[PET-OMat-S (machine-learned potential)] Al8P7Sb in Cm (remark: without LO-TO splitting): top zone-centre optical mode = 447 cm⁻¹